First-principles data

crystal, system, functional, remark, ⁶⁹Ga quadrupole coupling constant [MHz], asymmetry parameter of the electric-field-gradient (EFG) tensor, N↑ − N↓ in the atom's Voronoi cell [electrons], s-orbital spin population in the atom's PAW sphere [electrons], p contribution to the site's PAW-sphere spin magnetisation [electrons], atomic d spin population ρ_d (PAW sphere) [electrons]
alpha-GaN, "V_Ga-S_N, charge +1, spin 3/2, about C3v symmetry, nucleus: Ga with 4 N at 1.93 to 1.94 Å, 1.94 Å from the atom with the most spin, mean of 3 alike", HSE06, the ground state is unsure, 11.0, 0.16, -0.001, -0.005, -0.009, 0.010